monoclinic Al2Zn3Pd2 (No. 12)
functional: DFT (LDA)
density of states within about 0.2 eV of the Fermi level: 0.193 states/eV per atom